{"formula": "orthorhombic LaScO3", "sg": "Pnma", "xc": "r2SCAN", "remark": "doubtful: it includes the strain energy of another functional's geometry", "energy relative to the P2/m structure [meV/atom]": -220.2}
{"formula": "BiSb", "sg": "Fm3̄m", "xc": "RPBE", "remark": "doubtful: it includes the strain energy of another functional's geometry", "energy relative to the P2/m structure [meV/atom]": 31.58}
{"formula": "L12 Ni3Fe", "sg": "Pm-3m", "xc": "PET-OMat-S (machine-learned potential)", "energy relative to the P2/m structure [meV/atom]": -45.65}
{"formula": "In3GaN4", "sg": "P3m1", "xc": "GFN1-xTB (tight binding)", "energy relative to the P2/m structure [meV/atom]": -156.2}